First-principles data

[RPBE//rev-vdW-DF2] the reaction CH3CH2CH2CH* → CH3CH2CH2C* + H* on Al-terminated Al3Ti(110) (remark: not checked against measurements): ΔrE for separately adsorbed species = 0.34 eV
[r2SCAN+rVV10//rev-vdW-DF2] reaction CH4* → CH3* + H* on Al/Ni-terminated NiAl(110) precovered with 8.5 CH3 per nm², 0.94 nm² cell (remark: not checked against measurements): ΔrE for separately adsorbed species = 1.49 eV
[rev-vdW-DF2] elementary step ScI2* → ScI* + I* at the Al/Sc-terminated (111) surface of Al3Sc (remark: this method puts whole depositions too far uphill): ΔrE for separately adsorbed species = 0.78 eV
[r2SCAN+rVV10//rev-vdW-DF2] *HCOOH + *O → *HCOO + *OH on Mo(321) (remark: not checked against measurements): ΔrE for separately adsorbed species = -0.64 eV
[r2SCAN+rVV10] amorphous TiSi2O6, reaction Ti-O + H2O → Ti-OH + H-O of one molecule with one Ti-O bond, mean over 3 typical bonds (remark: this method missed its lab check on reaction energies; a learned potential made the glass; the search is unsure in glasses with a metal; at some sites the attacked bond doesn't fully break): ΔE_rxn (vs. free molecule + empty glass, negative = favourable) = -0.04 eV
[rev-vdW-DF2 on r2SCAN+rVV10 geometries] methyl-terminated OSG (SiCOH) with Me/Si ≈ 0.67 (Si27C18O45H54 cell), reaction Si-O + HCl → Si-Cl + H-O of one molecule with one Si-O bond, lowest found in a search over such bonds (remark: the same calculation in r2SCAN+rVV10 missed its lab check on reaction energies; the glass is a bond-switching model): ΔE_rxn (vs. free molecule + empty glass, negative = favourable) = -0.23 eV
[RPBE//rev-vdW-DF2] HF_ads → F_ads + H_ads on NbSi2(10-12), Si-terminated (remark: not checked against measurements): ΔrE for separately adsorbed species = -1.21 eV
[optB88-vdW//rev-vdW-DF2] the reaction CH3C(CH2)NC* → CH3C(CH2)N* + C* on Ni/Si-terminated NiSi(111) (remark: not checked against measurements; the surface itself rearranges): ΔrE for separately adsorbed species = -0.37 eV
[rev-vdW-DF2] elementary step CHCO* + * → CCO* + H* on Cu(111) (remark: not checked against measurements): ΔrE for separately adsorbed species = -0.02 eV
[RPBE//rev-vdW-DF2] C2H6(ads) → C2H5(ads) + H(ads) on Al-terminated θ-phase CuAl2(001) (remark: not checked against measurements): ΔrE for separately adsorbed species = 0.42 eV
[r2SCAN+rVV10] amorphous HfO2 with 6.7 OH per nm², reaction [C6H13S]* + HfCl4 → Cl* + [C6H13S]HfCl3 at a full inhibitor layer of hexanethiol (bound by HexSH + OH* → C6H13S* + H2O; 4.2 per nm²), less one molecule per cell,, 1.19 nm² cell (remark: not checked against measurements; one patch of a glass that a learned potential made; the separated products may be too high): ΔEr for non-interacting reactants going to non-interacting products = 0.30 eV
[optB88-vdW//rev-vdW-DF2] SiH2I* → SiH2* + I* on the Si-terminated C54-TiSi2(111) surface (remark: not checked against measurements): ΔrE for separately adsorbed species = -0.15 eV
[optB88-vdW//rev-vdW-DF2] the reaction SiCl3CH3* → CH3* + SiCl3* on Ni(111) (remark: not checked against measurements): ΔrE for separately adsorbed species = -0.45 eV
[r2SCAN+rVV10] a-La2Si2O7, reaction La-O + H2O → La-OH + H-O of one molecule with one La-O bond, at one 2.16 Å bond picked for a low transition state, with the attacked La bonded to 6 O, and the leaving O to 3 La at angles of 127° and 138° to the bond (remark: this method missed its lab check on reaction energies; a learned potential made the glass; other bonds change too; the search is unsure in glasses with a metal; the attacked bond doesn't fully break): ΔE_rxn (vs. free molecule + empty glass, negative = favourable) = -1.07 eV
[RPBE//r2SCAN+rVV10] (001)-(2×1) surface of Si with a Ge surface layer one atom thick, clean away from the reaction site, reaction Cl* + H* → HCl(g) (recombinative desorption) at neighbouring atoms of two dimers in one row (Ge-Cl and Ge-H), 2.36 nm² cell (remark: not checked against measurements): energy of reaction to the separated products = 1.14 eV, ΔE(ads. products), pre-desorption reaction energy = 1.12 eV, E_des of the gaseous product = 0.02 eV
[HSE06-D3(BJ)//r2SCAN+rVV10] Ge(001)-(2×1):Cl, reaction C (second layer) + Ge (top layer) → C (top layer) + Ge (second layer) (direct exchange between the top two layers; the two bonded atoms swap places directly, with no adatom or vacancy to help), 2.56 nm² cell (remark: not checked against measurements): ΔrE = 0.59 eV
[rev-vdW-DF2] iodine transfer from adsorbed CH3I to the N-terminated ε-TaN(10-11) surface to form adsorbed CH3 (remark: not checked against measurements): ΔrE for separately adsorbed species = -2.13 eV
[r2SCAN+rVV10//rev-vdW-DF2] elementary step Hf(NH2)I4* → Hf(NH)I4* + H* at the Hf/N-terminated (100) surface of HfN (remark: this method puts whole depositions too far uphill; the program warned about an electronic state): ΔrE for separately adsorbed species = -0.48 eV
[r2SCAN on r2SCAN+rVV10 geometries] a-HfSiO4, reaction Si-O + H2O → Si-OH + H-O of one molecule with one Si-O bond, at one 1.65 Å bond picked for a low transition state, with the attacked Si bonded to 4 O, and the leaving O to 1 Si and 2 Hf at angles of 102° and 127° to the bond (remark: the same calculation in r2SCAN+rVV10 missed its lab check on reaction energies; a learned potential made the glass; other bonds change too; the search is unsure in glasses with a metal; the attacked bond doesn't fully break): ΔE_rxn (vs. free molecule + empty glass, negative = favourable) = -0.52 eV
[RPBE//r2SCAN+rVV10] H-covered GaN(0001), with one In atom in the nearest like top site that isn't bonded to the site, reaction H* + H* → H2(g) (recombinative desorption) at two neighbouring top atoms (Ga-H and Ga-H), H on three top atoms in four, 1.05 nm² cell (remark: not checked against measurements): energy of reaction to the separated products = 1.98 eV
[optB88-vdW//rev-vdW-DF2] splitting of chemisorbed HCO into adsorbed CH and an oxygen adatom on Si-terminated WSi2(112) with the tetragonal structure (remark: not checked against measurements; the surface itself rearranges): ΔrE for separately adsorbed species = -1.43 eV
[rev-vdW-DF2//r2SCAN+rVV10] (2×1) Si(100) with H on every dimer atom, one each, etch step (*Si)2(*SiH)SiH + F2(g) → (*Si)2SiHF + *SiHF (F2 breaking the Si-Si dimer bond; doped with As; As in place of a subsurface Si, two bonds from the site), 1.18 nm² cell (remark: not checked against measurements): reaction energy from the separated reactants to the product = -7.38 eV
[r2SCAN+rVV10//rev-vdW-DF2] dissociation of adsorbed Ta(CH3O)5 into adsorbed Ta(CH3O)4 and CH3O on the Si-terminated TaSi2(10-12) surface (remark: this method puts whole depositions too far uphill): ΔrE for separately adsorbed species = -0.78 eV
[optB88-vdW//rev-vdW-DF2] SiH2N(C(CH3)(NCH3))(CH3)* + H* formation from SiH3N(C(CH3)(NCH3))(CH3)* on (100)-oriented, Co/Si-terminated CoSi (remark: not checked against measurements): ΔrE for separately adsorbed species = -0.21 eV
[r2SCAN+rVV10//rev-vdW-DF2] loss of SiCl from adsorbed cyclo[CH(SiCl)CHCHCHCH] to give Cp(ads) and SiCl(ads) on hexagonal MoSi2(10-11) terminated by silicon (remark: not checked against measurements): ΔrE for separately adsorbed species = 0.38 eV
[HSE06-D3(BJ)//r2SCAN+rVV10] amorphous Si3N4 with 4.3 NH2 and 4.3 NH per 100 Å² of surface, reaction [C2H3O2]* + Mo(C6H6)2 → [C2H3O2]Mo(C6H6)* + C6H6 at a full inhibitor layer of acetic acid (bound by AcOH + NH2* → C2H3O2* + NH3; 4.3 per nm²), 1.16 nm² cell (remark: not checked against measurements; a structure isn't fully relaxed; its edge-sharing tetrahedra may be unusually reactive; one patch of a glass that a learned potential made; the slab has a lower form): reaction energy to the adsorbed products, relative to the separated reactants = 0.12 eV, ΔEr for non-interacting reactants going to non-interacting products = 1.61 eV
[optB88-vdW//r2SCAN+rVV10] Cu2O(100) with 5.6 bridging OH per nm² (a model of copper's native oxide), reaction O-H* + Ti(NMe2)4 → O-Ti(NMe2)3* + HNMe2 (Ti(NMe2)4 = tetrakis(dimethylamido)titanium), 1.43 nm² cell (remark: not checked against measurements): reaction energy to the adsorbed products, relative to the separated reactants = -1.67 eV, ΔEr for non-interacting reactants going to non-interacting products = -1.62 eV, product desorption energy = 0.06 eV
[rev-vdW-DF2 on r2SCAN+rVV10 geometries] non-crystalline SiBCN with 8 atom % H (represented by Si28B24N54C8H10), reaction Si-N + HF → Si-F + H-N of one molecule with one Si-N bond, mean over 3 typical bonds (remark: the same calculation in r2SCAN+rVV10 missed its lab check on reaction energies; the glass is a bond-switching model; this glass's gap and easiest reactions may be those of defects; many such bonds gave no path; at some sites the attacked bond doesn't fully break): ΔE_rxn (vs. free molecule + empty glass, negative = favourable) = -0.09 eV
[optB88-vdW//rev-vdW-DF2] the reaction AlH3Cl* → AlH2Cl* + H* on W(110) (remark: this method puts whole depositions too far uphill): ΔrE for separately adsorbed species = -0.18 eV
[RPBE//r2SCAN+rVV10] bare (0001) face of ruthenium, reaction Et2S → C4H9S* + H* (by C-H scission; Et2S = diethyl sulfide), 1.01 nm² cell (remark: not checked against measurements): E(adsorbed products) − E(separated reactants), with the surface annealed = -0.93 eV
[optB88-vdW//rev-vdW-DF2] MoO2(NH)Br2(ad) → MoO2(NH)Br(ad) + Br(ad) on β-Mo2N(001) (Mo/N-terminated) (remark: this method puts whole depositions too far uphill; the program warned about an electronic state): ΔrE for separately adsorbed species = -1.34 eV
[r2SCAN+rVV10//rev-vdW-DF2] reaction Ti(N(CH3)2)2(NH3)* → Ti(N(CH3)2)2(NH2)* + H* on N/Ti-terminated TiN(100) (remark: this method puts whole depositions too far uphill): ΔrE for separately adsorbed species = -0.39 eV